Computed values

BeMg₃S₄ [P-43m] by PBEsol → ΔEf -1.3 eV atom⁻¹
Sc₃RhCo₂ [I4/mmm], I4/mmm order with 67% unlike pairs by PBEsol → volume per atom 15 Å3/atom
KNbS₃ [Amm2], -3.6% uniaxial strain along [001] by PBEsol → average lateral strain 1.052 %
TiMoNi4Ag2 [P-4m2] by r²SCAN+rVV10 → net spin moment 0.5 Bohr magnetons per atom
TaPtSi [Pnma] by r²SCAN+rVV10 → volume per atom 15 Å3/atom
epsilon-iron monosilicide, -4.5% biaxial strain in the (110) plane, other dimensions held by HSEsol → energy at which optical absorption first reaches 10 per micrometre 1.405 eV, spectral reflectance at 589 nm 44.34 %, real refractive index (589 nm) 4.582, imaginary part of the refractive index at 589 nm 1.331, real refractive index (193 nm) 2.893, imaginary part of the refractive index at 193 nm 1.761
Co₂InAg₃Cu₄ [Amm2] by mTASK → calculated Eg 0.0 eV
TiTa₄Mo [F-43m] by PBEsol → lowest zone-center optical phonon frequency (negative if imaginary) 67.45 cm-1
silver tetracyanoborate [P-43m] by r²SCAN+D4 → median of the optical transition energies 8.194 eV
PtPdSi2 [P4/mmm] by PET-OMat-S (machine-learned potential) → volume per atom 14 Å3/atom
C₂H₆N₄Se₂ [P2₁/c] by r²SCAN+D3(BJ) → shortest bond length from C to its first coordination sphere 1.313 angstrom, longest C–X distance (X = first-shell neighbor) 1.483 angstrom
InGaAl₄N₂As₄ [C2/m] by PET-OMat-S (machine-learned potential) → lowest zone-center optical phonon frequency (negative if imaginary) -77.45 cm-1
EuAuZn₂Ge [I4mm] by r2SCAN → spin polarization near EF 68.68 %, isotropic shear modulus μ (Hill approximation) 36.36 GPa, VRH Young's modulus 94.65 GPa, elastic constant C11 138.4 GPa, elastic constant C12 28.19 GPa, elastic constant C13 64.49 GPa
Ni2GeSi [Pmc21] by r2SCAN (remark: doubtful) → N(E) within ~0.2 eV of EF 0.250 states/eV per atom
GeTa₄C₄Sn [I-4] by revTPSS → N(E) within ~0.2 eV of EF 0.547 states/eV per atom
Mg₂ZrSnO₆ [R3] by HSE06 → volume per atom 11 Å3/atom
FePb₂TaO₆ [I4/m] by PBEsol (remark: not the ground state) → D_calc 9.825 g/cc, average nearest-neighbour interatomic distance 2.119 angstrom, a 5.603 angstrom, lattice constant c 8.045 angstrom, average nearest-neighbor distance at the 6-coordinate Fe site 2.023 angstrom
In3Ga2P5 [P4/mmm] by MS1 → N(E) within ~0.2 eV of EF 0.328 states/eV per atom
Be₄ZnS₅ [I-4m2] by mBEEF → hole eff. mass (directional harmonic avg.) 0.581 m₀
ZrNbCrC [P-6m2] by PET-OMat-S (machine-learned potential) → ΔEf -0.1 eV atom⁻¹
barium pyroarsenate [C2/m] by HSE06 → calculated Eg 5.5 eV
Rb₂TlTb₃S₆ [C2/m], at 0.5 GPa by HISS → net spin moment 1.5 Bohr magnetons per atom
NbCo4Al5 [P4/mmm] by PET-OMat-S (machine-learned potential) (remark: without LO-TO splitting) → highest optical phonon frequency at Γ 391 cm-1
K2AgAuO2 [C2/m] by r²SCAN+D3(BJ) → calculated Eg 1.7 eV
TeCl4 [I41/amd] by rSCAN → calculated Eg 3.3 eV
In₄GaP₄Sb [Imm2] by WC → volume per atom 26 Å3/atom
BaNb₅O₈ [P4/m] by PET-OMAD-S (machine-learned potential) → volume per atom 13 Å3/atom
carbon diselenide [P4₂/mnm], at 2 GPa by rVV10 → lowest zone-center optical phonon frequency (negative if imaginary) 47.80 cm-1
Rh2GaAs [Pmc21] by TM → N(E) within ~0.2 eV of EF 0.480 states/eV per atom
Na2TlInBr4 [P-1] by PBEsol → hole eff. mass (directional harmonic avg.) 0.225 m₀, energy relative to the P2/m ordering with 46% unlike pairs 12.54 meV per atom
Ta₅Os [Cmmm] by MACE-MPA-0 (machine-learned potential) → incompressibility 266 GPa
In₅GaSb₃As₃ [Cm] by LDA → volume per atom 30 Å3/atom